Ca2C3 (space group P2_1/c, No. 14); DFT-r2SCAN; ΔH_f: -0.28 eV atom⁻¹
Tl3AlF6 (space group Fm-3m, No. 225); DFT-r2SCAN; mass density: 7.21 g/cc; cohesive energy: 4.22 eV atom⁻¹
CoMnO2 (space group Pna2_1, No. 33); r2SCAN+U; energy gain of the FM state over the most stable alternative spin configuration: -111 meV per magnetic atom
Hf3Co4Sn (space group P4/mmm, No. 123); DFT-r2SCAN; highest magnetic moment on any atom: 1.34 μ_B; spontaneous magnetization: 0.37 T; abs((N_↑ − N_↓)/(N_↑ + N_↓)) at E_F: 96 %; energy gain of the FM state over the most stable alternative spin configuration: 31 meV per magnetic atom
ScIr3B2 (space group P6/mmm, No. 191), no spin; DFT-r2SCAN; mass density: 13.85 g/cc; cohesive energy: 6.98 eV atom⁻¹; electronic DOS g(E_F): 0.26 per eV per atom
antiperovskite Ca3SbN; r2SCAN+rVV10; bulk modulus K: 64 GPa
LiLaCu2O5 (space group P-1, No. 2); r2SCAN+rVV10; bulk modulus K: 102 GPa
ordered Rb0.4Na0.6N3 (space group P-1, No. 2); DFT-r2SCAN; ΔH_f: -0.13 eV atom⁻¹
MnSbS2Cl (space group Pnma, No. 62); r2SCAN+rVV10; highest magnetic moment on any atom: 4.25 μ_B; spontaneous magnetization: 0.00 T; energy gain of the FM state over the most stable alternative spin configuration: -67 meV per magnetic atom
SrCaAs (space group I4/mmm, No. 139); r2SCANh; V/N: 30.0 Å³ per atom
TlSO2Cl (space group P21); DFT-HSE06; calculated band gap: 3.76 eV
YPt2Al (space group P6_3/mmc, No. 194); DFT-r2SCAN; net magnetic moment μ: 0.00 μ_B/atom
Lu2Th2O7 (space group Fd-3m, No. 227); DFT-r2SCAN; V/N: 14.4 Å³ per atom
LiBeAs (space group P4/nmm, No. 129); DFT-HSE06; calculated band gap: 1.58 eV
K2BaPo2 (space group P-3m1); the RPA on the volume (on PBEsol's orbitals); V_RPA: 45.37 Å³ per atom
Zr2N2Se (space group P-3m1, No. 164); DFT-r2SCAN; net magnetic moment μ: 0.00 μ_B/atom
Na2P3 (space group Fmmm, No. 69); r2SCAN+rVV10; V/N: 21.5 Å³ per atom
ZnSeO3 (space group Pnma, No. 62); DFT-PBE; calculated direct gap E_g^dir: 3.72 eV
La4Fe3O12 (space group C2, No. 5); r2SCAN+U (remark: the magnetic order is undecided); highest magnetic moment on any atom: 4.01 μ_B; spontaneous magnetization: 0.09 T; energy gain of the FM state over the most stable alternative spin configuration: -10 meV per magnetic atom
RbVF6 (space group Fm-3m); DFT-PBE; V/N: 25.2 Å³ per atom
MnFeIr4 (space group P4mm, No. 99); DFT-r2SCAN; mass density: 17.78 g/cc; cohesive energy: 6.25 eV atom⁻¹; electronic DOS g(E_F): 0.728 per eV per atom
ordered W0.5Mo0.5Cl3 (space group C2, No. 5); r2SCAN+U; V/N: 25.9 Å³ per atom
PaPt3 (space group Pm-3m); DFT-PBE; V/N: 18.4 Å³ per atom
Sr2ScReO6 (space group I4/m); DFT-r2SCAN; highest magnetic moment on any atom: 0.91 μ_B; spontaneous magnetization: 0.18 T; energy gain of the FM state over the most stable alternative spin configuration: 3 meV per magnetic atom
MnCrGeO6 (space group P4_2nm, No. 102); r2SCAN+U; ΔH_f: -1.92 eV atom⁻¹
Zn3Al2Te6 (space group Cm, No. 8); HSEsol; calculated band gap: 2.38 eV
PbTh2O4F2 (space group P-3m1); DFT-HSE06; calculated band gap: 5.42 eV
CrSbS3 (space group Pnma, No. 62); DFT-r2SCAN; ΔH_f: -0.69 eV atom⁻¹
Mn2Fe2Se5 (space group Cm); DFT-r2SCAN; V/N: 25.2 Å³ per atom
PbICl (space group Pnma, No. 62); DFT-PBE; mass density: 5.66 g/cc; energy relative to the most stable decomposition products: 32 meV per atom; cohesive energy: 2.80 eV atom⁻¹
K2CrHCl4 (space group P4/mmm, No. 123); r2SCAN+U; ΔH_f: -1.59 eV atom⁻¹
KBaVS4 (space group P2_1/m, No. 11); DFT-PBE; V/N: 29.7 Å³ per atom